Computed values

A Ru atom (bonded to 10 C) of intact adsorbed Ru(EtCp)2 on monoclinic HfO2 with a fluorinated (001) face carrying bridging fluorine at an areal density of 7.6 nm⁻² (coverage 0.95 per nm²) was studied in r2SCAN ΔSCF on r2SCAN+rVV10 geometries (remark: not checked against measurements; one of several forms of this termination; the surface is metastable, as it has a lower form; less sure for a transition metal in a compound), where its core-level Ru 3d5/2 binding-energy shift (relative to Ru bonded to 10 C in gaseous Ru(EtCp)2) equals 0.05 eV, its initial-state part of the Ru 3d5/2 shift (relative to Ru bonded to 10 C in gaseous Ru(EtCp)2) equals 0.92 eV and its final-state (screening) part of the Ru 3d5/2 shift (relative to Ru bonded to 10 C in gaseous Ru(EtCp)2) equals -0.87 eV. A Ru atom (in O2Ru; bonded to 2 O, and to 3 W of the surface) of reacted RuO4 (split into O2Ru (on W) and 2 × O (on W)) on W(110), with half a layer of O in threefold hollows (2×1) (coverage 0.88 per nm²) was studied in RPBE ΔSCF on r2SCAN+rVV10 geometries (remark: not checked against measurements; other products may be lower; less sure for a transition metal in a compound), where its core-level Ru 3d5/2 binding-energy shift (relative to Ru bonded to 4 O in gaseous RuO4, after adding the adsorbate-free surface's work function) equals -10.88 eV.